First-principles data

- added Na atom in a-Sc2O3, net charge +1, Fermi energy at midgap, cell average over ground-state sites: r²SCAN (remark: not checked against measurements; a learned potential made the glass) E_sol vs. bulk Na -1.08 eV, solution energy relative to a free Na atom -2.16 eV
- an extra Ru atom in amorphous TeO2, charge +2, Fermi level at mid-gap, mean over cells' lowest sites: HSE06 on r²SCAN geometries (remark: not checked against measurements; a learned potential made the glass) solution energy relative to a free Ru atom -4.16 eV
- one excess Rh atom in amorphous Si-rich silicon nitride (SiN) hydrogenated to 13 at.% H, net charge +1, Fermi energy at midgap, cell average over ground-state sites: PBEsol on r²SCAN geometries (remark: not checked against measurements; the glass is a bond-switching model; the glass settled further in some cells) E_sol vs. bulk Rh 0.89 eV, solution energy relative to a free Rh atom -5.79 eV
- W2C (space group P-31m), Bi on W's site, rich limits set by the pure elements or spontaneous vacancies, ignoring other compounds: PBEsol on r²SCAN geometries (remark: not checked against measurements) defect formation energy of dissolved Bi, W-rich chemical potentials, bulk Bi reference 5.53 eV, defect formation energy of dissolved Bi, C-rich chemical potentials, bulk Bi reference 5.42 eV
- Pd2Si (space group P-62m), Ir on Si's site, the lowest of the inequivalent sites: RPBE on r²SCAN geometries (remark: not checked against measurements) Ir impurity formation energy, referenced to bulk Ir and bulk Si 2.77 eV
- cubic Mo3Si (space group Pm-3n), Ar trapped at a vacancy of Si, 12 Mo neighboring Ar, counting the cost of forming the Si vacancy, chemical potentials from gas-phase Ar and elemental Si: RPBE on rescaled r²SCAN geometries (remark: not checked against measurements) solution energy without ZPE correction 10.69 eV, energy of solution corrected for zero-point vibrations using r2SCAN frequencies 10.71 eV
- orthorhombic IrSi (space group Pnma), Ar trapped at a vacancy of Ir, V_Ir-trapped Ar, 1 Ir/5 Si coordination, host Si relaxed away from lattice sites, V_Ir formation counted, referenced to Ar(g) and pure Ir: PBEsol on rescaled r²SCAN geometries (remark: not checked against measurements) solution energy without ZPE correction 7.36 eV, energy of solution corrected for zero-point vibrations using r2SCAN frequencies 7.40 eV
- interstitial metal impurity, Ca, in hydrogenated amorphous Si with 10 at.% H, net charge +2, Fermi energy at midgap, cell average over ground-state sites: r²SCAN+rVV10 on r²SCAN geometries (remark: not checked against measurements; a learned potential made the glass; the glass settled further in some cells) E_sol vs. bulk Ca -1.52 eV, solution energy relative to a free Ca atom -3.75 eV